## Mg2ScPO2 in I4/mmm, at 8 GPa
r2SCAN meta-GGA results
lattice constant a: 3.779 Å
lattice constant c: 10.74 Å
density: 3.390 g/cm³
mean distance to the nearest neighbour: 2.114 Å
shortest distance from O to its first shell of neighbours: 1.976 Å
longest distance from O to its first shell of neighbours: 2.107 Å

## Mn3Zn9B5 in P-62m
DFT (PBE) results
lattice constant a: 8.233 Å
lattice constant c: 3.335 Å

## ScBi2FeO6 in R3, -1% biaxial strain in the (0001) plane
DFT (PBE) results
lattice constant a: 5.659 Å
lattice constant c: 14.50 Å
density: 7.615 g/cm³
mean distance to the nearest neighbour: 2.068 Å
shortest distance from Fe to its first shell of neighbours: 1.974 Å
longest distance from Fe to its first shell of neighbours: 2.185 Å

## lanthanum ferrite in R-3c
DFT (PBEsol) results
lattice constant a: 5.438 Å
lattice constant c: 13.09 Å
density: 7.215 g/cm³
mean distance to the nearest neighbour: 2.035 Å
shortest distance from O to its first shell of neighbours: 1.930 Å
longest distance from O to its first shell of neighbours: 1.930 Å
experiment: LaFeO3 (perovskite, Pnma): density 6.631 g/cm³ (from unit-cell volume)

## ZnIn2O4 in Pnma, at 1.5 GPa
DFT (PBEsol) results
lattice constant a: 10.41 Å
lattice constant b: 3.276 Å
lattice constant c: 10.43 Å
density: 6.704 g/cm³
mean distance to the nearest neighbour: 1.997 Å
shortest distance from O to its first shell of neighbours: 1.849 Å

## CaZn5 in P6/mmm
DFT (PBEsol) results
lattice constant a: 5.293 Å
lattice constant c: 4.145 Å
density: 6.058 g/cm³
mean distance to the nearest neighbour: 2.655 Å
experiment: a = 5.427, c = 4.199 Å (CaCu5 type)

## pyrochlore yttrium hafnate in Fd-3m, at 8 GPa
DFT (PBEsol) results
lattice constant a: 10.25 Å
density: 7.984 g/cm³
mean distance to the nearest neighbour: 2.086 Å
shortest distance from O to its first shell of neighbours: 2.036 Å
longest distance from O to its first shell of neighbours: 2.219 Å
change in volume: -3.956 %

## La2NiZnSb4 in P-4m2, -0.8% biaxial strain in the (110) plane
DFT (PBEsol) results
lattice constant a: 4.316 Å
lattice constant c: 10.24 Å
density: 7.738 g/cm³
mean distance to the nearest neighbour: 2.883 Å
shortest distance from Ni to its first shell of neighbours: 2.654 Å
longest distance from Ni to its first shell of neighbours: 2.654 Å

## MnFePdNi in P4mm
DFT (PBEsol) results
lattice constant a: 2.670 Å
lattice constant c: 7.002 Å
density: 9.177 g/cm³
mean distance to the nearest neighbour: 2.522 Å
shortest distance from Ni to its first shell of neighbours: 2.471 Å
longest distance from Ni to its first shell of neighbours: 2.670 Å

## Al8C4S3O in R3m
DFT (PBEsol) results
lattice constant a: 6.761 Å
lattice constant c: 18.02 Å
density: 2.626 g/cm³
mean distance to the nearest neighbour: 1.992 Å
shortest distance from Al to its first shell of neighbours: 1.878 Å
longest distance from Al to its first shell of neighbours: 1.994 Å

## Co3NiSi8 in C2/m, +0.5% uniaxial strain along [010]
r2SCAN meta-GGA results
lattice constant a: 12.49 Å
lattice constant b: 3.780 Å
lattice constant c: 6.500 Å
density: 5.060 g/cm³
mean distance to the nearest neighbour: 2.294 Å
shortest distance from Co to its first shell of neighbours: 2.285 Å

## Ba2Pd7Hg3O14 in C2/m, -1.2% uniaxial strain along [001]
DFT (PBE) results
lattice constant a: 10.82 Å
lattice constant b: 6.491 Å
lattice constant c: 10.84 Å
density: 8.047 g/cm³
mean distance to the nearest neighbour: 2.091 Å
shortest distance from Hg to its first shell of neighbours: 2.024 Å

## TaMo3Se8 in P-6m2, -1.6% biaxial strain in the (0001) plane
PBE+D3(BJ) results
lattice constant a: 3.264 Å
lattice constant c: 25.50 Å
density: 7.766 g/cm³
mean distance to the nearest neighbour: 2.535 Å
shortest distance from Se to its first shell of neighbours: 2.525 Å
longest distance from Se to its first shell of neighbours: 2.565 Å

## Pb3LaTa3O12 in R3m, +2% uniaxial strain along [0001]
DFT (PBEsol) results
lattice constant a: 5.630 Å
lattice constant c: 27.56 Å
density: 9.845 g/cm³
mean distance to the nearest neighbour: 2.067 Å
shortest distance from Pb to its first shell of neighbours: 2.436 Å
longest distance from Pb to its first shell of neighbours: 3.054 Å

## hexagonal barium titanate, +1% uniaxial strain along [0001]
DFT (PBE) results
lattice constant a: 5.750 Å
lattice constant c: 14.19 Å
density: 5.718 g/cm³
mean distance to the nearest neighbour: 2.160 Å
shortest distance from O to its first shell of neighbours: 1.972 Å
longest distance from O to its first shell of neighbours: 2.012 Å
experiment: unstrained BaTiO3 (hexagonal, P63/mmc): a = 5.735, c = 14.05 Å, density 5.806 g/cm³

## IrPt2NiSi2 in R-3m
DFT-LDA results
lattice constant a: 3.364 Å
lattice constant c: 26.55 Å
density: 13.35 g/cm³
mean distance to the nearest neighbour: 2.386 Å
shortest distance from Ir to its first shell of neighbours: 2.695 Å
longest distance from Ir to its first shell of neighbours: 2.695 Å

## PtSe in P42/m
DFT (PBEsol) results
lattice constant a: 6.709 Å
lattice constant c: 6.916 Å
density: 11.70 g/cm³
mean distance to the nearest neighbour: 2.429 Å
shortest distance from Pt to another atom: 2.424 Å

## V2Cr2O3F9 in C2
PBE+U results
lattice constant a: 9.394 Å
lattice constant b: 5.179 Å
lattice constant c: 8.907 Å
β of the conventional cell: 107.9 °

## Al2NP in P3m1, -3% biaxial strain in the (0001) plane
DFT (PBE) results
lattice constant a: 3.383 Å
lattice constant c: 5.886 Å
density: 2.817 g/cm³
mean distance to the nearest neighbour: 2.019 Å
shortest distance from Al to its first shell of neighbours: 1.909 Å
longest distance from Al to its first shell of neighbours: 2.020 Å

## Si3GeSn2 in Imm2
DFT (PBEsol) results
lattice constant a: 4.120 Å
lattice constant b: 4.134 Å
lattice constant c: 17.53 Å
density: 4.386 g/cm³
mean distance to the nearest neighbour: 2.497 Å
shortest distance from Ge to its first shell of neighbours: 2.447 Å

## MgZnO2 in P3m1, +0.75% biaxial strain in the (11-20) plane
DFT (PBE) results
lattice constant a: 3.312 Å
lattice constant c: 5.247 Å
density: 4.083 g/cm³
mean distance to the nearest neighbour: 2.000 Å
shortest distance from O to its first shell of neighbours: 1.989 Å
longest distance from O to its first shell of neighbours: 2.014 Å

## Ti8CN3 in C222, at 12 GPa
DFT (PBEsol) results
lattice constant a: 5.751 Å
lattice constant b: 8.563 Å
lattice constant c: 5.752 Å
density: 5.123 g/cm³
mean distance to the nearest neighbour: 2.017 Å
shortest distance from C to its first shell of neighbours: 2.031 Å

## Ge4N4OS in Cm
DFT-LDA results
lattice constant a: 5.705 Å
lattice constant b: 9.845 Å
lattice constant c: 5.073 Å
density: 4.600 g/cm³
mean distance to the nearest neighbour: 1.837 Å
β of the conventional cell: 90.74 °

## GaSe in I4/mcm, -1.2% uniaxial strain along [110]
r2SCAN meta-GGA results
lattice constant a: 7.759 Å
lattice constant c: 6.277 Å
density: 5.228 g/cm³
mean distance to the nearest neighbour: 2.606 Å
shortest distance from Ga to its first shell of neighbours: 2.426 Å
longest distance from Ga to its first shell of neighbours: 3.296 Å
experiment: unstrained GaSe (hexagonal, P63/mmc): density 5.03 g/cm³